Simulation summary

At the LAK on r2SCAN geometries level, an In atom (bonded to 6 O at 2.09 to 2.34 Å) in amorphous indium gallium zinc oxide with an atomic ratio of In:Ga:Zn = 2:1:1 (non-defective cell, melt-quench realization 3) (remark: such values missed their lab check, which had only other elements; a learned potential made the glass) shows a quadrupole coupling C_Q of ¹¹⁵In of -254 MHz.
According to LAK on r2SCAN geometries, an In atom (neighbours O at 2.03, 2.08, 2.09, 2.17 and 2.36 Å; nearest metal Zn at 3.03 Å; 2.63 Å from the defect) at interstitial H (charge +1; as a hydroxyl; nearest metals Ga at 2.3 Å, Zn at 2.5 Å, In at 2.6 Å, Ga at 2.8 Å and Zn at 3.4 Å) in low-density non-crystalline InGaZnO4 (mass density 5.24 g/cm³) (remark: such values missed their lab check, which had only other elements; a learned potential made the glass; includes a lasting rearrangement of the glass) has a quadrupole coupling C_Q of ¹¹⁵In of 238 MHz and a field-gradient asymmetry η of 0.52.
According to HSE06 on r2SCAN geometries, an In atom (bonded to 6 O; 3.63 Å from the defect) at an O vacancy (charge +2; the missing O was bonded to 3 In and 1 Zn; nearest metals Zn at 2.5 Å, In at 2.6 Å, In at 2.7 Å, In at 2.7 Å and In at 3.0 Å) in amorphous In-Zn oxide (In:Zn = 5:1) (remark: such values missed their lab check, which had only other elements; a learned potential made the glass; the sign means little, as η is near 1) has a quadrupole coupling C_Q of ¹¹⁵In of -234 MHz.